First-principles data

At the RPBE//r2SCAN+rVV10 level, the etch step (*O)SiF3 + HF(g) + H2O(g) → *OH + H2O(g) + SiF4(g) (HF breaking the last Si-O back bond, with H2O as the proton's relay; once the site has reacted with 2 HF) on (101) surface of α-cristobalite SiO<sub>2</sub> with 4.9 fluorine atoms per square nanometer (simulation box with 1.63 nm² in-plane area) (remark: not checked against measurements) shows an energy change on co-adsorbing the two unreacted molecules (negative means bound) of -0.27 eV, a reaction energy ΔE<sub>r</sub> (free reactants → free products) of -0.53 eV, an energy change on forming the adsorbed products from the separated reactants of -0.55 eV and an energy required to desorb both gaseous products of 0.02 eV.